Calculated properties

| Compound | Space group | System | Functional | Result |
|---|---|---|---|---|
| Fe5RhPt2 | I4/mmm | +1% biaxial strain in the (001) plane | PBEsol | a-axis lattice constant 5.319 Å; cell parameter along the c axis 7.227 Å; crystal density 12.54 g/cm³; average distance from each atom to its closest neighbor 2.608 Å; shortest Fe–neighbor distance in the first coordination shell 2.608 Å; largest Fe–ligand distance in the first coordination shell 2.660 Å |
| In4Ga2Sb3As3 | P-4m2 | - | PBEsol+D3(BJ) | calculated energy gap 0.00 eV |